DFT results

harmonic transition-state theory on r2SCAN+rVV10//rev-vdW-DF2 predicts that the surface step CH2CNC* + O* → CHCNC* + OH* on the (10-15) face of ruthenium (remark: the same calculation in rev-vdW-DF2 missed its lab check on barriers) has a log10 of the forward rate constant in s⁻¹ (200 °C, per site at unit coverages) of -8.0, a log10 of the forward rate constant in s⁻¹ (300 °C, per site at unit coverages) of -4.3, a log10 of the forward rate constant in s⁻¹ (400 °C, per site at unit coverages) of -1.7 and a log10 of the backward rate constant in s⁻¹ (300 °C, per site at unit coverages) of -2.2.
harmonic transition-state theory on optB88-vdW//rev-vdW-DF2 predicts that the step with initial state cyclo[CCCH(O)CHCHCH]* and final state CHCHCHCCCHO* on Rh (211) (remark: the same calculation in rev-vdW-DF2 missed its lab check on barriers) has a log10 of the forward rate constant in s⁻¹ (200 °C) of 5.3, a log10 of the forward rate constant in s⁻¹ (300 °C) of 6.8, a log10 of the forward rate constant in s⁻¹ (400 °C) of 7.8 and a log10 of the backward rate constant in s⁻¹ (300 °C) of 3.6.
harmonic transition-state theory on rev-vdW-DF2 predicts that the step in which adsorbed CH$_{3}$CH$_{2}$OH and adsorbed O react to give adsorbed CH$_{3}$CH$_{2}$O and adsorbed OH on Mo(110) (remark: this method missed its lab check on barriers) has a log10 of the forward rate constant in s⁻¹ (200 °C, per site at unit coverages) of 12.2, a log10 of the forward rate constant in s⁻¹ (300 °C, per site at unit coverages) of 12.2, a log10 of the forward rate constant in s⁻¹ (400 °C, per site at unit coverages) of 12.3 and a log10 of the backward rate constant in s⁻¹ (300 °C, per site at unit coverages) of 8.2.
harmonic transition-state theory on r2SCAN+rVV10//rev-vdW-DF2 predicts that the reaction CCOH* → CCO* + H* on Cu(111) (remark: the same calculation in rev-vdW-DF2 missed its lab check on barriers) has a log10 of the forward rate constant in s⁻¹ (200 °C) of 8.1, a log10 of the forward rate constant in s⁻¹ (300 °C) of 8.9, a log10 of the forward rate constant in s⁻¹ (400 °C) of 9.6 and a log10 of the backward rate constant in s⁻¹ (300 °C, per site at unit coverages) of -1.7.
harmonic transition-state theory on optB88-vdW//rev-vdW-DF2 gives the surface reaction CH$_{2}$CH* → C$_{2}$H$_{2}$* + H* on the Ni-terminated δ-Ni$_{2}$Si(100) surface (axes b < a < c) (remark: the same calculation in rev-vdW-DF2 missed its lab check on barriers) a log10 of the forward rate constant in s⁻¹ (200 °C) of 2.2, a log10 of the forward rate constant in s⁻¹ (300 °C) of 4.1, a log10 of the forward rate constant in s⁻¹ (400 °C) of 5.4 and a log10 of the backward rate constant in s⁻¹ (300 °C, per site at unit coverages) of 7.3.
harmonic transition-state theory on rev-vdW-DF2 predicts that the reaction Al(CH3CH(CH2)CH3)3* + TiI4* → Al(CH3CH(CH2)CH3)3I* + TiI3* on Al-terminated Al3Ti(110) (remark: this method missed its lab check on barriers) has a log10 of the forward rate constant in s⁻¹ (200 °C, per site at unit coverages) of 10.2, a log10 of the forward rate constant in s⁻¹ (300 °C, per site at unit coverages) of 10.7, a log10 of the forward rate constant in s⁻¹ (400 °C, per site at unit coverages) of 11.0 and a log10 of the backward rate constant in s⁻¹ (300 °C, per site at unit coverages) of 9.6.
harmonic transition-state theory on RPBE//rev-vdW-DF2 gives the elementary step CCH$_{2}$CHC* + * → CCHCHC* + H* on Ir(211) a log10 of the forward rate constant in s⁻¹ (200 °C) of 1.7, a log10 of the forward rate constant in s⁻¹ (300 °C) of 3.6, a log10 of the forward rate constant in s⁻¹ (400 °C) of 5.0 and a log10 of the backward rate constant in s⁻¹ (300 °C, per site at unit coverages) of 1.0.
harmonic transition-state theory on optB88-vdW//rev-vdW-DF2 gives loss of one Br atom from adsorbed SiBrN(CH$_{3}$)$_{2}$ to the surface, forming SiN(CH$_{3}$)$_{2}$* and Br*, on Si-terminated TiSi$_{2}$ (C54) (111) (remark: the same calculation in rev-vdW-DF2 missed its lab check on barriers) a log10 of the forward rate constant in s⁻¹ (200 °C) of 8.8, a log10 of the forward rate constant in s⁻¹ (300 °C) of 9.7, a log10 of the forward rate constant in s⁻¹ (400 °C) of 10.3 and a log10 of the backward rate constant in s⁻¹ (300 °C, per site at unit coverages) of 11.0.
harmonic transition-state theory on r2SCAN+rVV10//rev-vdW-DF2 predicts that the reaction SiH* → H* + Si* on Si-terminated hexagonal MoSi2(10-11) (remark: the same calculation in rev-vdW-DF2 missed its lab check on barriers) has a log10 of the forward rate constant in s⁻¹ (200 °C) of 6.1, a log10 of the forward rate constant in s⁻¹ (300 °C) of 7.4, a log10 of the forward rate constant in s⁻¹ (400 °C) of 8.2 and a log10 of the backward rate constant in s⁻¹ (300 °C, per site at unit coverages) of 5.0.
harmonic transition-state theory on RPBE//rev-vdW-DF2 gives the elementary step CH$_{3}$OH* + * → CH$_{3}$O* + H* on W(110) a log10 of the forward rate constant in s⁻¹ (200 °C) of 9.3, a log10 of the forward rate constant in s⁻¹ (300 °C) of 9.9, a log10 of the forward rate constant in s⁻¹ (400 °C) of 10.3, a log10 of the backward rate constant in s⁻¹ (300 °C, per site at unit coverages) of -0.9 and a log10 of the reaction probability per collision from the gas (300 °C) of -3.9.
harmonic transition-state theory on r2SCAN+rVV10//rev-vdW-DF2 gives the elementary step Pt(CH$_{3}$)* + H* → CH$_{4}$* + Pt* on PtSi(011) with Si termination (axis order b < a < c) (remark: the same calculation in rev-vdW-DF2 missed its lab check on barriers; the saddle is only one stage's, and another may be higher; DFT didn't follow the whole path) a log10 of the forward rate constant in s⁻¹ (200 °C, per site at unit coverages) of 3.7, a log10 of the forward rate constant in s⁻¹ (300 °C, per site at unit coverages) of 5.4, a log10 of the forward rate constant in s⁻¹ (400 °C, per site at unit coverages) of 6.7 and a log10 of the backward rate constant in s⁻¹ (300 °C, per site at unit coverages) of 11.1.